Calculated properties

HSE run on m-HfO2, La substitutional on Hf adjacent to a Ta substitutional on Hf, charge -1, spin 1/2, about C1 symmetry, nucleus: Hf with 7 O at 2.06 to 2.26 Å, 3.41 Å from the atom with the most spin (remark: hardly checked against measurements for such a metal; the isotropic part lacks core polarization) finished: hafnium-177 hyperfine interaction tensor eigenvalue closest to zero = 7.67 MHz, hafnium-177 hyperfine interaction tensor eigenvalue with the middle absolute value = 7.80 MHz, ¹⁷⁷Hf A-tensor eigenvalue of largest magnitude = 8.60 MHz